Computed values

Crystal & Space group & Method & Result & observed \\
\hline
BaSb2Xe5F22 & Fmmm & r2SCAN + SOC & spin-orbit-induced spin splitting in the valence band 0.00 meV; coefficient α of the SOC-induced valence-band spin splitting 0.00 eV Å; spin-orbit-induced spin splitting in the conduction band 0.00 meV; spin-splitting parameter α of the conduction band 0.00 eV Å & - \\
SnRb$_{2}$Te$_{3}$ & P$\bar{1}$, no. 2 & r2SCAN+rVV10 shifted to the HSE06 gap & zero-frequency electronic refractive index 2.37; clamped-ion dielectric permittivity ε(∞) 5.63; n(589 nm) 3.15; zero-frequency electronic birefringence Δn(0) 0.159; optical anisotropy Δn (589 nm) 0.922; direct absorption onset at α = 1 μm⁻¹ 2.06 eV & - \\
GaIrOsHf & F$\bar{4}$3m, no. 216 & r²SCAN & convex hull distance ΔE$_{hull}$ 25 meV per atom; cohesion energy 6.78 eV atom⁻¹; volumetric mass density 16.94 g/cc; ΔE$_{f}$ with SOC -0.654 eV atom⁻¹ & - \\
Ga$_{2}$CuPt$_{4}$Mn & P4/mmm, no. 123 & r²SCAN & number of electrons in occupied 4s states per Ga atom 1.2; occupied Ga 4s band center relative to the Fermi level -7.79 eV; number of electrons in occupied 4p states per Ga atom 2.4; occupied Ga 4p band center relative to the Fermi level -4.67 eV & - \\
Ni3O2(BO3) & P2/m & r2SCAN+U & V/N 9.1 A^3/atom & - \\
Pd$_{6}$MnCr & P4/mmm, no. 123 & r²SCAN & bulk elastic modulus 164 GPa & - \\
HgCrPuO6 & P21/c & HSE & computed smallest direct band-gap energy E$_{g}$,dir 2.59 eV & - \\
Mo$_{8}$Zr$_{3}$Hf & R3m, no. 160 & r²SCAN & reflectivity (450 nm) 62 %; reflectivity (550 nm) 65 %; reflectivity (633 nm) 64 %; reflectivity (650 nm) 64 % & - \\
Au(H$_{5}$O$_{2}$)(NO$_{3}$)$_{4}$·H$_{2}$O & C2/c, no. 15 & r2SCAN + SOC & r2SCAN+SOC band gap 2.60 eV & - \\
InPb$_{2}$Tl$_{2}$Br$_{7}$ & Imm2, no. 44 & r2SCAN+rVV10 & V$_{zz}$ at the Tl nucleus -1.49 ×10²¹ V/m²; EFG asymmetry (Tl) 0.74; V$_{zz}$ at the Pb nucleus -10.7 ×10²¹ V/m²; EFG asymmetry (Pb) 0.77; V$_{zz}$ at the In nucleus -2.63 ×10²¹ V/m²; EFG asymmetry (In) 0.50 & - \\
WLu$_{2}$O$_{6}$ & P2$_{1}$2$_{1}$2$_{1}$, no. 19 & r²SCAN & electron effective mass 13.00 mₑ & - \\
Sn$_{4}$Fe$_{2}$La$_{3}$ & C2/m, no. 12 & r²SCAN & density of states at the Fermi level 0.53 per eV per atom & - \\
In$_{2}$MnGeO$_{6}$ & R3, no. 146 & r2SCAN+U shifted to the HSE06 gap & real part of the refractive index at 589 nm with the electric field perpendicular to c 2.07; c-axis refractive index at 589 nm 2.02 & - \\
La$_{3}$PTe$_{2}$ & Immm, no. 71 & r2SCAN+rVV10 & density of states at the Fermi level 0.48 per eV per atom & - \\
BaSrAu₂P₂ & P3̄m1 & r²SCAN & average partial charge on barium by Bader partitioning 1.37 e; average partial charge on strontium by Bader partitioning 1.48 e; average partial charge on gold by Bader partitioning -0.59 e; average partial charge on phosphorus by Bader partitioning -0.84 e & - \\
Ag$_{2}$CO$_{2}$Br$_{2}$ & C2/m, no. 12 & r2SCAN+rVV10 & electron effective mass at 2° from the normal to the ab plane 0.68 mₑ; effective electron mass m*$_{e}$ (⊥ to that direction) 0.44 mₑ & - \\
Sc$_{3}$PTe$_{2}$ & C2/c, no. 15 & r²SCAN & DOS at the Fermi level (SOC included) 0.60 per eV per atom & - \\
HfTi3C4 & Pm-3m & r²SCAN & number of electrons in occupied 5d states per Hf atom 2.9; number of electrons in occupied 3d states per Ti atom 2.7; number of electrons in occupied 2p states per C atom 3.3; occupied C 2p band center relative to the Fermi level -2.96 eV & - \\
Ru$_{4}$Nb$_{3}$Ge & R$\bar{3}$m, no. 166 & r²SCAN & number of electrons in occupied 4p states per Ge atom 2.8; occupied Ge 4p band center relative to the Fermi level -4.88 eV & - \\
RuGdSi & P4/nmm, no. 129 & r²SCAN & net magnetic moment μ 2.57 μ_B/atom & saturation moment per atom = 2.3 μB (CeFeSi type, 4 K, approximate, field-oriented free powder, magnetometry) \\
C$_{4}$H$_{8}$Br$_{4}$STe & P$\bar{1}$, no. 2 & r2SCAN+rVV10 & rigidity modulus 5.0 GPa; elastic modulus (E) 13.1 GPa; ν 0.30; volumetric mass density 3.09 g/cc; bulk modulus under hydrostatic loading 10.9 GPa; universal anisotropy 1.4 & - \\
BaPdI$_{4}$O$_{12}$ & P1, no. 1 & r2SCAN + SOC & spin-orbit-induced spin splitting in the valence band 13 meV; coefficient α of the SOC-induced valence-band spin splitting 0.10 eV Å; spin-orbit-induced spin splitting in the conduction band 97 meV & - \\
AuPd$_{2}$Se$_{3}$ & P$\bar{3}$m1, no. 164 & r²SCAN & maximum ρλ over the transport axes 45.7 ×10⁻¹⁶ Ω m² & - \\
Bi$_{3}$In$_{3}$Ca$_{2}$ & Pmmm, no. 47 & r2SCAN+rVV10 & real part of the relative permittivity at 633 nm -18; imaginary part of the dielectric constant at a wavelength of 633 nm 18 & - \\
Pt6CuGa & P4/mmm & r²SCAN & interband part of Im ε(ω) at a photon energy of 0.5 eV 77; interband part of Im ε(ω) at a photon energy of 0.75 eV 49; interband part of Im ε(ω) at a photon energy of 1 eV 46; interband part of Im ε(ω) at a photon energy of 1.25 eV 32; interband part of Im ε(ω) at a photon energy of 1.5 eV 27; interband part of Im ε(ω) at a photon energy of 2 eV 26 & - \\
Rh$_{4}$Ag$_{3}$CaO$_{12}$ & Im$\bar{3}$, no. 204 & r²SCAN & interband part of Im ε(ω) at a photon energy of 3 eV 7.6; interband part of Im ε(ω) at a photon energy of 5 eV 5.2 & - \\
Cu$_{2}$BaLi$_{2}$P$_{2}$ & R$\bar{3}$m, no. 166 & r²SCAN & width of the energy range where the principal components of Re ε differ in sign 0.08 eV; average interband dielectric loss factor ε″ over the 800–2500 nm band 1.9 & - \\
Ga$_{2}$Ir$_{2}$MgCa & P$\bar{3}$m1, no. 164 & r²SCAN & absorption cross section per unit volume of a small sphere in water from 400 to 700 nm 21 μm²/μm³; absorption cross section per unit volume of a small sphere in water from 700 to 1350 nm 4.4 μm²/μm³ & - \\
PaSrRb$_{2}$S$_{4}$ & P2/m, no. 10 & r2SCAN+rVV10 & electron effective mass 4.30 mₑ & - \\
W$_{2}$TaBiO$_{10}$ & Amm2, no. 38 & r²SCAN & bulk modulus under hydrostatic loading 124 GPa & - \\
Pt$_{6}$Mn$_{2}$B & Fm$\bar{3}$m, no. 225 & r²SCAN & plasma energy 3.89 eV; Fermi velocity v$_{F}$ (rms) 4.72 ×10⁵ m/s; product of resistivity and mean free path 17.4 ×10⁻¹⁶ Ω m²; current spin polarisation P 45 % & - \\
SnNbP$_{3}$O$_{12}$ & R3c, no. 161 & r²SCAN & convex hull distance ΔE$_{hull}$ 0.0 meV per atom; cohesion energy 5.60 eV atom⁻¹; volumetric mass density 3.38 g/cc; ΔE$_{f}$ with SOC -2.430 eV atom⁻¹ & - \\